Simulation summary

gas-phase dissociative electron attachment e⁻ + Ru(acac)(cod) → Ru(cod)⁻ + acac, acac: acetylacetonato, cod: 1,5-cyclooctadiene | PBE0-D3(BJ)//ωB97X-D3(BJ) (remark: not checked against measurements) | thermodynamic threshold energy at 0 K: 4.01 eV
SiFCl2⁻ formation by electron attachment to gas-phase SiFCl3 with loss of a neutral chlorine atom | CCSD(T)//ωB97X-D3(BJ) (remark: not checked against measurements) | thermodynamic threshold energy at 0 K: 2.03 eV
Mn(CO)3⁻ formation by electron attachment to gas-phase MnBr(CO)3 with loss of a neutral bromine atom | B2GP-PLYP-D3(BJ)//ωB97X-D3(BJ) (remark: not checked against measurements; the double hybrid and the other functionals disagree; a ground state's spin is unsure) | thermodynamic threshold energy at 0 K: 3.75 eV
gas-phase dissociative electron attachment e⁻ + SiMe2(SiH3) → SiMe2⁻ + SiH3 | r²SCAN-D4//ωB97X-D3(BJ) (remark: not checked against measurements) | thermodynamic threshold energy at 0 K: 1.80 eV